DFT results

GGA-PBEsol gives Ga₂Al₂GeO₈ [C2/m, No. 12] (-0.5% strain applied along the [010] axis) a V/N of 10 A^3/atom.